Calculated properties

orthorhombic Ba2NaO (Cmme, No. 67), geometry optimized at the r²SCAN level, axis convention a < c < b | r2SCAN + spin-orbit coupling + Boltzmann transport with a constant mean free path (remark: the same calculation in r2SCAN missed its lab check; without dispersion, so weakly bound layers or chains may lie too far apart) | apparent carrier conc. n_Hall at 295 K (from magnitude of avg. RH) 3.80 ×10²² cm⁻³ | Hall mobility μH at 295 K per nanometer of mean free path 0.416 cm2/V·s
amorphous InGaZnO4, O atom (bonded to 3 In and 1 Zn; 3.12 Å from the defect) at interstitial H (charge +1; as a hydroxyl; nearest metals Ga at 2.4 Å, Ga at 2.5 Å, In at 2.5 Å, In at 2.6 Å and Zn at 3.3 Å) | r2SCAN meta-GGA (remark: such values missed their lab check; a learned potential made the glass) | oxygen-17 quadrupolar coupling C_Q 2.77 MHz | η (EFG) 0.73
gas-phase dissociation SnF4(OH2)⁺ (in loosely held pieces) → SnF4⁺ + H2O | ωB97M-V//ωB97X-D3(BJ) (remark: not checked against measurements; DFT may falsely share the charge between the ion's pieces) | 0 K dissociation energy 2.75 eV
F-43m GaAs with [Cd_Ga] = 1.4×10²¹ cm⁻³ (6.25% of Ga sites), periodic charge-neutral doping, pristine r2SCAN lattice constants, SOC not included | r2SCAN meta-GGA (remark: not checked against measurements) | Fermi energy below the valence band edge for jellium doping of the pure host to the same hole density 0.346 eV
a-In–Ga–Zn–O with cation ratio In:Ga:Zn = 5:1:3, Ga atom (bonded to 4 O at 1.81 to 1.91 Å), sample 2, generated by quenching, no defect introduced | r2SCAN meta-GGA (remark: such values missed their lab check; a learned potential made the glass) | ⁷¹Ga quadrupole coupling constant (C_Q) 19.7 MHz | η (EFG) 0.64
two-atom system of uncharged P and Sc in free space, energies in the center-of-mass system, collision at zero impact parameter, lowest state found | scalar-relativistic LDA (remark: not checked against measurements) | turning-point distance for a collision energy of 1 eV 1.628 Å | turning-point distance for a collision energy of 3 eV 1.560 Å | turning-point distance for a collision energy of 10 eV 1.397 Å | turning-point distance for a collision energy of 30 eV 1.178 Å | turning-point distance for a collision energy of 100 eV 0.931 Å | turning-point distance for a collision energy of 300 eV 0.683 Å
H2O* dissociation to OH* + H* at the (0001) surface of cobalt | rev-vdW-DF2 (remark: this method missed its lab check) | reaction barrier measured from the adsorbed reactant 0.90 eV | TS energy vs. gas-phase reactant 0.46 eV
the reaction Ru(C6H6)* + O* → Ru* + cyclo[CH(O)CHCHCHCHCH]* on Ru(10-15) | RPBE//rev-vdW-DF2 (remark: this method puts whole depositions too far uphill) | ΔE_rxn (species adsorbed separately) 1.78 eV
gas-phase reaction e + AlBr3(C2H4) → AlBr2(C2H4) + Br⁺ + 2e | ωB97M-V//ωB97X-D3(BJ) (remark: not checked against measurements) | thermodynamic threshold energy at 0 K 15.36 eV
polar orthorhombic (Pca21) ZrO2 with Sr on 3.12% of the cation sites and compensating vacancies on 1.56% of the O sites, (111) film at +2% biaxial strain, one quasi-random Zr31SrO63 cell | r2SCAN+rVV10 (remark: not checked against measurements) | unit-cell edge length a 5.326 Å | lattice constant b 5.107 Å | lattice constant c 5.138 Å
Cu_ad on fcc Cu(100), bulk-truncated surface, enlarged supercell with 175 sites | RPBE (remark: not checked against measurements) | ΔEf (bulk reference) 0.55 eV
gaseous V(SH)3, name: tris(sulfanyl)vanadium | PBE0-D3(BJ)//ωB97X-D3(BJ) (remark: the singlet is spin-contaminated, so the true gap is probably about twice this) | S–T gap E_singlet − E_triplet (without ZPVE) 0.45 eV
the Σ51 (551)[1-10] symmetric tilt grain boundary in diamond-cubic C | r2SCAN meta-GGA | minimum C-C distance 1.46 Å
α-quartz SiO2(0001) with a geminal silanol density of 9.7 × 10^14 OH/cm², etch step (*O)2Si(OH)2 + HCl(g) → (*O)2SiCl(OH) + H2O(g) (HCl replacing OH), 1.44 nm^2 surface supercell | RPBE//r2SCAN+rVV10 (remark: not checked against measurements) | reactant adsorption energy before reaction (negative means binding) -0.02 eV | overall reaction energy, separated reactants to separated products 0.48 eV | E(adsorbed products) − E(separated reactants) 0.25 eV | product desorption energy 0.23 eV
gas-phase ion-pair formation e⁻ + GeCl2(OtBu) → GeCl2⁻ + OtBu⁺ (rearranged) + e⁻ | r2SCAN-D4//ωB97X-D3(BJ) (remark: not checked against measurements) | thermodynamic threshold energy at 0 K 6.20 eV
gas-phase reaction HfCp2Cl2 + Si(OH)(NH2)3 → Hf(OSi(NH2)3)Cp2Cl + HCl, second reactant: a molecular model of a silanol on nitride; surface modeled: silicon nitride | PBE0-D3(BJ)//ωB97X-D3(BJ) (remark: not checked against measurements; the saddle lies below the separated products) | enthalpy of the singlet transition state relative to the separated reactants at 298 K -7.2 kJ/mol
an isolated pair of neutral Cl and Ga atoms, lowest electronic state found, head-on collision, by centre-of-mass energy | scalar-relativistic LDA (remark: not checked against measurements) | turning-point distance for a collision energy of 1000 eV 0.504 Å | turning-point distance for a collision energy of 3000 eV 0.334 Å
a-In–Ga–Zn–O with cation ratio In:Ga:Zn = 1:3:2, O atom (bonded to 2 Ga and 1 Zn at 1.83 to 2.03 Å) (the lower in coupling of 2 such), sample 1, generated by quenching, no defect introduced | HSE06 on r2SCAN geometries (remark: such values missed their lab check; a learned potential made the glass) | oxygen-17 quadrupolar coupling C_Q 5.25 MHz
Cl atom transfer from adsorbed SiClF2 to the Si-terminated Mo3Si(110) surface, leaving SiF2* | r2SCAN+rVV10//rev-vdW-DF2 (remark: the same calculation in rev-vdW-DF2 missed its lab check) | reaction barrier measured from the adsorbed reactant 0.49 eV
gas-phase dissociation RuCp⁺ → Ru + Cp⁺ | ωB97M-V//ωB97X-D3(BJ) (remark: not checked against measurements; an atom's spin-orbit lowering may be too small) | 0 K dissociation energy 5.91 eV
substitutional Sn at a lattice site 4.0 Å below the ferromagnetic Ni(111) surface | BEEF-vdW on rescaled rev-vdW-DF2 geometries (remark: the same calculation in rev-vdW-DF2 missed its lab check on pure metals) | substitution energy (Sn taken from solid α-Sn, Ni returned to ferromagnetic solid Ni) -0.01 eV
coincidence interface of Al-terminated θ-CuAl2(001) with O-terminated α-quartz SiO2(0001), 3:5 lattice match, 15° rotation, strains of 3.5% and -0.4% in SiO2 | r2SCAN meta-GGA (remark: an idealized interface; the partner is strained, as a thick film wouldn't be; a lower structure may exist; the partner has distorted) | d_min(Al-O) across the interface 1.76 Å | d_min(Al-Si) across the interface 2.87 Å | d_min(Cu-O) across the interface 3.07 Å | d_min(Cu-Si) across the interface 4.09 Å
AlB2-type TaB2 (P6/mmm), (10-11) top surface, current along [-12-10], single crystal with fully diffuse surfaces | r2SCAN + a Boltzmann size-effect model (remark: not checked against measurements; its bulk resistivity comes from a calculation that missed its lab check) | square-wire resistivity at 295 K and 5 nm linewidth 23.1 μΩ-cm | square-wire resistivity at 295 K and 10 nm linewidth 17.3 μΩ-cm | square-wire resistivity at 295 K and 20 nm linewidth 14.4 μΩ-cm
amorphous Al2O3 with 7.2 OH/nm², reaction [C2H3O2]* + MoF6 → F* + [C2H3O2]MoF5* at a full inhibitor layer of acetic acid (bound by AcOH + OH* → C2H3O2* + H2O; 5.4 per nm²), less one molecule per cell,, simulation cell cross-section 1.11 nm² | rev-vdW-DF2//r2SCAN+rVV10 (remark: not checked against measurements; one patch of a glass that a learned potential made; the reference layer relaxed to a lower form; the slab has a lower form) | energy of the adsorbed products relative to the separated reactants 0.20 eV
elementary step Si2H6(ad) → SiH3SiH2(ad) + H(ad) on acac-modified Ir(111) (ligand density 3.1 nm⁻²), 1.61 nm² cell, acac: acetylacetonate | harmonic transition-state theory on r2SCAN+rVV10//rev-vdW-DF2 (remark: the same calculation in rev-vdW-DF2 missed its lab check on clean surfaces' barriers; the layer rearranges into a lower form than its reference; the layer rearranges into a higher form than its reference, and a lower one may exist; the layer has a lower arrangement that the search missed; the barrier may be too high, as the path starts above the reactants' lowest state; the search may have missed a lower arrangement of the layer; the saddle is mainly another motion than the bond's breaking) | log10 of the reverse rate constant in s⁻¹ at 300 °C, per site at unit coverages -7.0
ε-Cu3Sn (Pmmn), with the a axis shorter than b | TASK (remark: not checked against measurements) | Fermi surface area (both spin channels included) 31.3 Å⁻² | Fermi velocity averaged over the Fermi surface 11.8 ×10⁵ m/s | Fermi-level DOS per atom 0.237 states/(eV atom)
HfO2(001) (monoclinic, clean surface), surface Hf atom (bonded to 4 O, and to O of the adsorbate; 0.8 Å below the adsorbate-free surface's top heavy atom) beside intact adsorbed acetic acid, surface coverage 0.95 nm⁻² | HSE06 ΔSCF on r2SCAN+rVV10 geometries (remark: its lab check passed, but had no case like this; the surface is metastable, as it has a lower form; at best metastable, as a reacted form is lower; a bond of the surface opens; less sure for a transition metal in a compound) | Hf 4f7/2 relative binding energy (substrate line set to zero) -0.17 eV
formation of [VCl6]⁻ from [VCl5(H2O)] and Cl⁻ in water with release of H2O | ωB97M-V/SMD//B3LYP-D4 with 12 explicit outer waters (remark: this method missed its lab check; the method's mean absolute error on like measurements is 1.8 log units; a species often fell apart among outer waters) | log10 of the association constant at 25 °C -4.3 | ΔG° of reaction at 25 °C 24.6 kJ/mol
a-ZrO2/a-Al2O3 stack, O atom (bonded to 4 Al at 1.79 to 2.06 Å; 4.5 Å from the defect's centre; 4.1 Å into the amorphous Al2O3 from the interface) at an O vacancy (charge 0; 3.1 Å into the amorphous Al2O3 from the interface) in a stack | PBEsol ΔSCF on HSE06 geometries (remark: atoms' shifts narrowly missed their lab check; one small model of the interface; includes a wider rearrangement of the stack) | defect-induced shift in the O 1s binding energy of the same atom 0.87 eV | initial-state term of ΔEB(O 1s) relative to the same atom in the defect-free model 1.08 eV | final-state contribution to the O 1s core-level shift relative to the same atom without the defect -0.21 eV
bare Mo(110), reaction Ru(EtCp)(dmpd) → Ru(dmpd)* + EtCp* (Ru(EtCp)(dmpd) = (2,4-dimethylpentadienyl)(ethylcyclopentadienyl)ruthenium), 1.12 nm² cell | r2SCAN+rVV10 (remark: this method missed its lab check on barriers; a higher saddle may lie on the way; crowded by its periodic images; the adsorbed molecule has a nearly broken bond) | activation barrier relative to the adsorbed state 2.02 eV
reaction Ru(acac)2(CO)2(g) + AlCl3(g) + 5/2 H2(g) → RuAl(s) + 2 CH3CCC(CH3)O(g) + 2 CO(g) + 3 HCl(g) + 2 H2O(g), acac: acetylacetonate | rev-vdW-DF2 (remark: this method missed its lab check, putting depositions too far uphill) | electronic contribution to the reaction energy 7.76 eV | reaction free energy at 200 °C with each gas at 1 bar 3.73 eV | reaction free energy at 300 °C with each gas at 1 bar 2.92 eV | reaction free energy at 400 °C with each gas at 1 bar 2.11 eV
reaction Rh(hfac)(CO)2(g) + 7 H2O(g) → Rh(s) + CF3CHO(g) + 5 CO2(g) + 11/2 H2(g) + 3 HF(g), hfac: hexafluoroacetylacetonate | optB88-vdW//rev-vdW-DF2 (remark: this method missed its lab check, putting depositions too far uphill) | electronic contribution to the reaction energy 0.46 eV | reaction free energy at 200 °C with each gas at 1 bar -4.53 eV | reaction free energy at 300 °C with each gas at 1 bar -5.33 eV | reaction free energy at 400 °C with each gas at 1 bar -6.14 eV